Within PET-OMat-S (machine-learned potential), Ti3Co3Ge2Si in P-62m is found to have a K_0 of 168 GPa. Within rev-vdW-DF2, Sr2TiSnO6 in I4/m is found to have a computed direct gap E_g,dir of 2.768 eV.